As measured, unstrained MoSe2 (P63/mmc) has a band gap of 1.1 eV (indirect). hexagonal MoSe2 [P63/mmc] ((0001) biaxial strain, ε∥ = -2%) was studied in r²SCAN+rVV10, where its calculated widest gap near the Fermi level equals 0.895 eV and its calculated gap between filled and empty levels equals 0.895 eV.